Task: estimate the hybrid DFT (HSE06) result for a Mo_i center in luzonite-type Ga0.75Al0.25As (ordered alloy) (remark: a lower state may be missing; this method missed its lab check on levels).
Answer: emission FWHM at 300 K for hole capture in charge state 0 0.22 eV

Q: What does hybrid DFT (HSE06) give for a K_Ga center in zinc-blende gallium phosphide (F-43m, #216)?
A: The emission FWHM at 300 K for hole capture in charge state -2 is 0.33 eV.

Q: What does DD-RSH-CAM give for an Au_Al center in monoclinic ordered Ga0.125Al0.875N (Cm, #8) (chemically ordered alloy, 2a site, 4 N neighbors, mean bond length 1.90 Å)?
A: The emission FWHM at 300 K for hole capture in charge state -2 is 0.52 eV.

Task: estimate the hybrid DFT (HSE06) result for a Ti_Si center in zircon (ZrSiO4) (remark: this method missed its lab check on levels).
Answer: emission FWHM at 300 K for hole capture in charge state -1 0.79 eV